Calculated properties

| compound | symmetry | system | theory | remark | C displacement from the ideal lattice site [Å] |
|---|---|---|---|---|---|
| alpha-Al2O3 | R-3c | point defect C_{Al}, neutral charge state, spin S = 1/2, off-site relaxation of carbon | r²SCAN | - | 0.65 |
| cubic BAs | - | point defect C_{B}, neutral charge state with 1 unpaired electron | r²SCAN | rough, as its electronic state depends on the k-points | 0.00 |
| zinc blende GeSi | - | point defect C_{Ge}, ordered structure, neutral charge state | r²SCAN | - | 0.00 |
| zinc blende GaAs | - | point defect C_{Ga}, charge state -1 | r²SCAN | - | 0.00 |